Calculated properties

CuNi$_{3}$Co$_{2}$ (P$\bar{3}$m1, no. 164), neutral missing copper atom, 36 atoms per supercell, pure elements as reference by MACE-MPA-0 (machine-learned potential) → formation enthalpy 1.47 eV
NbTaNaKO$_{6}$ (Pmmm, no. 47) by rSCAN (remark: doubtful) → hole effective mass (harmonic mean over directions) 1.546 m_e